Computed values

RPBE//rev-vdW-DF2 predicts that the reaction SiCl3CH3* → CH3* + SiCl3* on Ir(111) (remark: only an estimate, as no saddle converged; the reactant is unbound in this method, so this means little) has an intrinsic activation energy of the surface step, from the adsorbed reactant of 1.11 eV.
PBE0-D3(BJ)//ωB97X-D3(BJ) predicts that the gas-phase dissociative ionization e⁻ + AlMe2(OtBu) → AlMe(OtBu) + CH3⁺ + 2 e⁻ (remark: not checked against measurements) has a thermodynamic threshold (T = 0 K) of 13.36 eV.
r2SCAN+rVV10 on rescaled rev-vdW-DF2 geometries gives fluorine ingress at the (111) face of aluminum (2.0 F/nm², most stable site at depth ≤ 2.15 Å → most stable site at 2.15–4.3 Å depth) (remark: not checked against measurements) a zero-point-exclusive overall barrier height of 0.83 eV.
r2SCAN-D4/SMD//B3LYP-D4 predicts that the aqueous cleavage of the Si-N bond of SiF3-N(SiH3)2 (a cluster model of silicon nitride) by water (3 further explicit waters, in pure water, an alternative to the lowest path found, associative path) (remark: this method missed its lab check; ωB97M-V's Si-N barriers are far below those from measured etch rates) has an activation free energy at 25 °C (largest rise from the reactants or any earlier minimum) of 30.6 kJ mol⁻¹.
DD-PBE0 on HSE06 geometries predicts that a S substitutional neighboring O in an interstitial position in diamond cubic Si in Fd-3m (q = +1, S = 1/2, approximately C1 symmetry) has a spin population summed over all O atoms of 0.01 electrons, a spin population summed over all S atoms of 0.06 electrons and a spin population summed over all Si atoms of 0.94 electrons.
RPBE//rev-vdW-DF2 gives atomic H adsorbed on Al-terminated RuAl(100) precovered with 9.3 Al per nm² (1.07 nm² cell) (remark: the same calculation in rev-vdW-DF2 missed its lab check on clean surfaces) a ΔE_form, H₂(g) reference of 0.07 eV and an adsorption energy relative to that on the clean surface (positive = destabilized) of 0.23 eV.
rev-vdW-DF2//r2SCAN+rVV10 gives the reaction Zr* + F* + C2H6(g) → Zr(C2H5)* + HF(g) at a top Zr atom (originally bonded to 6 F) on (-111) crystal plane of beta-phase ZrF₄, as a surface (surface area of 1.80 nm² per cell) (remark: not checked against measurements) a ΔE of ligand uptake of 2.35 eV.
HSE06 on r2SCAN geometries gives an O atom (bonded to 3 Ga; 2.35 Å from the defect) at interstitial H (charge -1; as a hydroxyl; nearest metals Ga at 2.4 Å, Ga at 2.5 Å, Ga at 2.9 Å, In at 3.1 Å and Ga at 3.3 Å) in amorphous In-Ga-Zn-O (In:Ga:Zn = 1:4:1) (remark: such values missed their lab check; a learned potential made the glass; metals trap two of the electrons, and in HSE06 such forms are almost never as stable as charge +1) a C_Q(¹⁷O) of 4.70 MHz.